At the r²SCAN level, ZrIn₂BaSe₆ (space group Pnma) shows a V/N of 28 Å³/atom.